r2SCAN+rVV10 gives TiCl4 (titanic chloride) (space group P2_1/c, No. 14) a hole mass along an axis tilted 11° from [101] of 5.3 m_0, a m_h* (∥ b) of 8.6 m_0 and a hole mass along an axis tilted 10° from [10−1] of 14 m_0. r2SCAN meta-GGA predicts that Ru6TaHf5 (space group Immm, No. 71) has a mean atoms-in-molecules (AIM) basin volume for Hf of 12.7 Å³, a mean atoms-in-molecules (AIM) basin volume for Ta of 14.2 Å³ and a mean atoms-in-molecules (AIM) basin volume for Ru of 20.3 Å³. r2SCAN meta-GGA gives AuPdLa2 (space group Pmc2_1, No. 26) a cell volume per atom of 26.6 Å^3/atom. r2SCAN meta-GGA gives AuPd6Co (space group P4/mmm, No. 123) an ε_2 at 3 eV excluding the intraband (Drude) term of 10 and an ε_2 at 5 eV excluding the intraband (Drude) term of 5.0. r2SCAN meta-GGA gives Mn2WHf (space group P4/mmm, No. 123) a reflectivity at 450 nm of 61 %, a reflectivity at 550 nm of 59 %, a reflectivity at 633 nm of 59 % and a reflectivity at 650 nm of 59 %. r2SCAN meta-GGA predicts that InAg3Mg2La3 (space group Amm2, No. 38) has an ε_2 at 3 eV excluding the intraband (Drude) term of 8.0 and an ε_2 at 5 eV excluding the intraband (Drude) term of 5.1. r2SCAN meta-GGA gives RuWSc2C3 (space group Cm, No. 8) a perceptual lightness L* of 75, an a* value of 1, a b* coordinate in CIELAB colour space of 8 and a C*_ab of 8. r2SCAN meta-GGA gives La2AuGa3 (space group Pmm2) a 400–700 nm absorption cross section per volume of a sphere in water in the small-particle limit of 19 μm²/μm³ and a 700–1350 nm absorption cross section per volume of a sphere in water in the small-particle limit of 7.9 μm²/μm³. r2SCAN meta-GGA predicts that Al2ZnAu4Sc (space group R-3m, No. 166) has a scandium electric field gradient (V_zz) of -0.22 ×10²¹ V/m², an electric field gradient asymmetry η at the scandium nucleus of 0.00, a Sc quadrupolar coupling constant C_Q (absolute value) of 1.19 MHz, a highest-frequency Sc NQR line of 0.256 MHz, a zinc electric field gradient (V_zz) of 1.30 ×10²¹ V/m² and an electric field gradient asymmetry η at the zinc nucleus of 0.00. r2SCAN meta-GGA predicts that Ho2InGe2 (space group P4/mbm) (remark: metallic, and in good metals electrons carry most of the heat) has a ratio of bulk to shear moduli (K/G) of 2.23, a longitudinal sound velocity of 3.70 km s⁻¹, a S-wave velocity V_S of 1.96 km s⁻¹, an average speed of sound of 2.19 km s⁻¹, a Debye temperature θ_D of 231 K and an amorphous limit of the lattice thermal conductivity of 0.53 W/(m·K). r2SCAN meta-GGA predicts that Sn4PtIr (space group P4/mmm, No. 123) (remark: metallic, and in good metals electrons carry most of the heat) has an electronic thermal conductivity from the Wiedemann–Franz law at room temperature of 72 W/(m·K), a ratio of bulk to shear moduli (K/G) of 3.00, a longitudinal sound velocity of 3.98 km s⁻¹, a S-wave velocity V_S of 1.91 km s⁻¹, an average speed of sound of 2.15 km s⁻¹, a Debye temperature θ_D of 229 K and an amorphous limit of the lattice thermal conductivity of 0.55 W/(m·K). r2SCAN meta-GGA gives ZnCu2Pd (space group I-4m2, No. 119) a mean atoms-in-molecules (AIM) basin volume for Pd of 16.3 Å³, a mean atoms-in-molecules (AIM) basin volume for Cu of 11.8 Å³ and a mean atoms-in-molecules (AIM) basin volume for Zn of 11.4 Å³.